At the RPBE-D3(0) on r2SCAN+rVV10 geometries level, a single HF molecule on suspended graphene with a two-atom vacancy surrounded by 4 N dopants substituting the rim carbons (remark: r2SCAN+rVV10 missed its lab check on the few such cases measured; partly strain, at r2SCAN+rVV10's lattice constant) shows an energy of the penetration transition state with respect to the free gas of 3.12 eV and a penetration barrier relative to the physisorption minimum of 3.74 eV.